First-principles data

Formula & Space group & Theory & Result \\
\hline
triclinic SrMgCr(PO4)2 & P-1 & r2SCAN+U & mean on-site force constant Φii of Sr 106 N/m; mean on-site force constant Φii of Mg 130 N/m; mean on-site force constant Φii of Cr 245 N/m; mean on-site force constant Φii of P 1000 N/m; mean on-site force constant Φii of O 334 N/m \\
orthorhombic SrLaON & Pmma & r²SCAN & mean on-site force constant Φii of Sr 122 N/m; mean on-site force constant Φii of La 181 N/m; mean on-site force constant Φii of O 87 N/m; mean on-site force constant Φii of N 113 N/m \\
tetragonal Cu3PSe4 & I-42m & r²SCAN & mean on-site force constant Φii of Cu 68 N/m; mean on-site force constant Φii of P 190 N/m; mean on-site force constant Φii of Se 133 N/m \\
Tb2Ti2O7 & Fd-3m & r²SCAN & mean on-site force constant Φii of Tb 203 N/m; mean on-site force constant Φii of Ti 283 N/m; mean on-site force constant Φii of O 196 N/m \\
Zr5CuBi3 & P63/mcm & r²SCAN & mean on-site force constant Φii of Zr 133 N/m; mean on-site force constant Φii of Cu 80 N/m; mean on-site force constant Φii of Bi 147 N/m \\
cubic CaF2 & Fm-3m & r²SCAN & mean on-site force constant Φii of Ca 141 N/m; mean on-site force constant Φii of F 91 N/m \\
tetragonal ZnTiN2 & I-42d & r²SCAN & mean on-site force constant Φii of Zn 136 N/m; mean on-site force constant Φii of Ti 413 N/m; mean on-site force constant Φii of N 252 N/m \\
tetragonal Y2Ti2O5Te2 & I4/mmm & r2SCAN+rVV10 & mean on-site force constant Φii of Y 161 N/m; mean on-site force constant Φii of Ti 302 N/m; mean on-site force constant Φii of O 169 N/m; mean on-site force constant Φii of Te 96 N/m \\
orthorhombic LaY7O12 & I212121 & r²SCAN & mean on-site force constant Φii of La 243 N/m; mean on-site force constant Φii of Y 240 N/m; mean on-site force constant Φii of O 156 N/m \\
cubic ordered InAs0.25P0.75 & P-43m & r2SCAN+rVV10 & mean on-site force constant Φii of In 141 N/m; mean on-site force constant Φii of As 166 N/m; mean on-site force constant Φii of P 163 N/m \\
cubic ordered GaSb0.25As0.75 & P-43m & r2SCAN+rVV10 & mean on-site force constant Φii of Ga 147 N/m; mean on-site force constant Φii of Sb 188 N/m; mean on-site force constant Φii of As 170 N/m \\
tetragonal V2Co2GaSb & I-42d & r²SCAN & mean on-site force constant Φii of V 182 N/m; mean on-site force constant Φii of Co 220 N/m; mean on-site force constant Φii of Ga 163 N/m; mean on-site force constant Φii of Sb 250 N/m \\
monoclinic Y2SnTe4 & C2/m & r2SCAN+rVV10 & mean on-site force constant Φii of Y 96 N/m; mean on-site force constant Φii of Sn 45 N/m; mean on-site force constant Φii of Te 74 N/m \\
cubic spinel CoFe2O4 & - & r2SCAN+U & mean on-site force constant Φii of Co 186 N/m; mean on-site force constant Φii of Fe 245 N/m; mean on-site force constant Φii of O 198 N/m \\
monoclinic RhSbO4 & P21/c & r²SCAN & mean on-site force constant Φii of Rh 503 N/m; mean on-site force constant Φii of Sb 536 N/m; mean on-site force constant Φii of O 266 N/m \\
NiU3O10 & P-1 & r2SCAN+U & mean on-site force constant Φii of Ni 169 N/m; mean on-site force constant Φii of U 652 N/m; mean on-site force constant Φii of O 182 N/m \\
trigonal Sr3Fe3TaSi2O14 & P321 & r2SCAN+U & mean on-site force constant Φii of Sr 103 N/m; mean on-site force constant Φii of Fe 333 N/m; mean on-site force constant Φii of Ta 477 N/m; mean on-site force constant Φii of Si 716 N/m; mean on-site force constant Φii of O 254 N/m \\
orthorhombic Zr3ZnN & Cmcm & r²SCAN & mean on-site force constant Φii of Zr 182 N/m; mean on-site force constant Φii of Zn 97 N/m; mean on-site force constant Φii of N 186 N/m \\
triclinic LuWO4Cl & P-1 & r²SCAN & mean on-site force constant Φii of Lu 198 N/m; mean on-site force constant Φii of W 1052 N/m; mean on-site force constant Φii of O 285 N/m; mean on-site force constant Φii of Cl 71 N/m \\
Au2Se & P4/nmm & r2SCAN+rVV10 & mean on-site force constant Φii of Au 104 N/m; mean on-site force constant Φii of Se 127 N/m \\
tetragonal ThMn2Ge2 & I4/mmm & r²SCAN & mean on-site force constant Φii of Th 122 N/m; mean on-site force constant Φii of Mn 121 N/m; mean on-site force constant Φii of Ge 143 N/m \\
Cu2CdGeTe3S & Cm & r2SCAN+rVV10 & mean on-site force constant Φii of Cu 67 N/m; mean on-site force constant Φii of Cd 78 N/m; mean on-site force constant Φii of Ge 166 N/m; mean on-site force constant Φii of Te 125 N/m; mean on-site force constant Φii of S 136 N/m \\
monoclinic MgMnP4O12 & C2/c & r2SCAN+U & mean on-site force constant Φii of Mg 148 N/m; mean on-site force constant Φii of Mn 160 N/m; mean on-site force constant Φii of P 1044 N/m; mean on-site force constant Φii of O 397 N/m \\
CuNiV4O12 & C2 & r2SCAN+U & mean on-site force constant Φii of Cu 155 N/m; mean on-site force constant Φii of Ni 180 N/m; mean on-site force constant Φii of V 742 N/m; mean on-site force constant Φii of O 253 N/m \\
layered perovskite Rb2MgF4 & - & r²SCAN & mean on-site force constant Φii of Rb 53 N/m; mean on-site force constant Φii of Mg 182 N/m; mean on-site force constant Φii of F 81 N/m \\
cubic MoFeGe & F-43m & r²SCAN & mean on-site force constant Φii of Mo 264 N/m; mean on-site force constant Φii of Fe 272 N/m; mean on-site force constant Φii of Ge 199 N/m \\
2H-CuScO2 & - & r²SCAN & mean on-site force constant Φii of Cu 171 N/m; mean on-site force constant Φii of Sc 236 N/m; mean on-site force constant Φii of O 218 N/m \\
PdSeO4 & C2/c & r²SCAN & mean on-site force constant Φii of Pd 330 N/m; mean on-site force constant Φii of Se 818 N/m; mean on-site force constant Φii of O 257 N/m \\
orthorhombic MgB7 & Imma & r²SCAN & mean on-site force constant Φii of Mg 136 N/m; mean on-site force constant Φii of B 335 N/m \\
SrPdF4 & I4/mcm & r²SCAN & mean on-site force constant Φii of Sr 124 N/m; mean on-site force constant Φii of Pd 368 N/m; mean on-site force constant Φii of F 113 N/m \\
orthorhombic TlFeBr3 & Pnma & r2SCAN+U+rVV10 & mean on-site force constant Φii of Tl 25 N/m; mean on-site force constant Φii of Fe 77 N/m; mean on-site force constant Φii of Br 57 N/m \\
rhombohedral SrB2S4 & R-3 & r²SCAN & mean on-site force constant Φii of Sr 48 N/m; mean on-site force constant Φii of B 327 N/m; mean on-site force constant Φii of S 205 N/m \\